Computed values

According to HSE06, a substitutional Li impurity at the Al site (Li_Al) in wurtzite AlN (charge +1, spin 3/2, about C3v symmetry, nucleus: N with 3 Al at 1.89 to 1.92 Å and 1 Li at 2.09 Å, with the most spin, mean of 3 alike) has a p-orbital spin population in the atom's PAW sphere of 0.479 electrons.

According to HSE06, a Cu–In defect pair (Cuᵢ–In_Hf) in baddeleyite-type HfO₂ (charge -1, spin 1/2, about C1 symmetry, nucleus: O with 1 Cu at 1.97 Å, 2 Hf at 2.07 to 2.12 Å and 1 In at 2.20 Å, 1.97 Å from the atom with the most spin) (remark: this charge is never the stable one) has a p-orbital spin population in the atom's PAW sphere of 0.060 electrons.

At the HSE06 level, Ni on Zr's site in monoclinic ZrO2 (P21/c) (charge 0, spin 1, about C1 symmetry, nucleus: O with 1 Ni at 2.18 Å and 2 Zr at 2.25 to 2.28 Å, 2.18 Å from the atom with the most spin) (remark: a lower, rearranged state exists) shows a p-orbital spin population in the atom's PAW sphere of 0.754 electrons.

According to HSE06, Cl on O's site next to Ga on Al's site in alpha-Al2O3 (R-3c) (charge 0, spin 1/2, about C1 symmetry, nucleus: O with 3 Al at 1.81 to 1.93 Å, 2.42 Å from the atom with the most spin) (remark: this charge is never the stable one) has a p-orbital spin population in the atom's PAW sphere of 0.021 electrons.

According to HSE06, a F–Ca defect pair (F_O–Ca_Ga) in monoclinic Ga₂O₃ (charge +1, spin 1/2, on the O site with 3 Ga at a mean 1.91 Å and the Ga site with 6 O at a mean 2.00 Å, about C1 symmetry, nucleus: O with 3 Ga at 1.86 to 1.95 Å, 2.78 Å from the atom with the most spin) has a p-orbital spin population in the atom's PAW sphere of 0.034 electrons.